Simulation summary

r2SCAN+rVV10 predicts that a short-circuited capacitor of wurtzite Al0.67Sc0.33N (0001) between a Pt(111) bottom electrode and a Pd(111) top electrode (8 cation planes thick, ordered alloy with zigzag chains of the rarer cation, fcc Pt and fcc Pd strained to fit the film, abrupt single-domain model, polarized away from the top interface, planes counted from the interface that the polarization points away from) (remark: not checked against measurements) has an out-of-plane polar displacement of cations relative to anions in cation layer 7 of 0.51 Å and an out-of-plane polar displacement of cations relative to anions in cation layer 8 of 0.56 Å.
r2SCAN+rVV10 gives a wurtzite Al0.67Sc0.33N(0001) capacitor with short-circuited Mo(110) electrodes (8 cation planes thick, ordered alloy with zigzag chains of the rarer cation, bcc Mo strained to fit the film, abrupt single-domain model, with Al in place of the metal of the electrode's first plane at its top interface, polarized away from the top interface, planes counted from the interface that the polarization points away from) (remark: not checked against measurements; an electrode reconstructed) an out-of-plane polar displacement of cations relative to anions in cation layer 7 of 0.53 Å and an out-of-plane polar displacement of cations relative to anions in cation layer 8 of 0.56 Å.